Computed values

Calculations on an F atom (bonded to C, and to Si of the surface) of intact adsorbed CF4 on bare β-Si3N4(0001) (coverage 0.67 per nm²) with r2SCAN on r2SCAN+rVV10 geometries (remark: the surface is metastable, as it has a lower form; at best metastable, as a reacted form is lower) yield a ground-state QTAIM charge of F of -0.70 e, a net Bader charge of the core-ionized fluorine atom, core-hole charge included of 0.00 e and a screening electrons gained by the adsorbate with the core hole (Bader count, which overstates charge transfer) of 0.12.